Computed values

Within r2SCAN+rVV10, Cs3Ag2HgCl9 in P-3m1 is found to have an atomic volume of 27.4 Å3/atom.

Co2PtTe4 in Fd-3m was studied in r2SCAN, where its N(E_F) with SOC equals 0.31 per eV per atom.

Within r2SCAN+U, V3Na5F14 in Cccm is found to have a magnetic moment per atom of 0.00 μB/atom. Measurements on V3Na5F14 (phase not stated) find a saturation moment per atom of 0.0882 μB (powder, extrapolated to 0 K).

Within r2SCAN, Ga3La2Ge in Pmm2 is found to have a number of 4p electrons per gallium atom in filled states of 2.2, a centroid of the occupied Ga 4p PDOS (E_F = 0) of -2.73 eV, a number of 4s electrons per germanium atom in filled states of 1.2, a centroid of the occupied Ge 4s PDOS (E_F = 0) of -9.12 eV, a number of 4p electrons per germanium atom in filled states of 2.8 and a centroid of the occupied Ge 4p PDOS (E_F = 0) of -3.00 eV.